Calculated properties

Formula & Space group & Case & Method & Mean lattice thermal conductivity in grains of 50 nm at 300 K by the Boltzmann equation in a learned potential [W/(m K)] \\
\hline
CuVO$_2$ & R$\bar{3}$m & temperature: 300, grain: 50 & Boltzmann equation in PET-OMat, on a structure that the potential relaxed and DFT didn't & 10.24 \\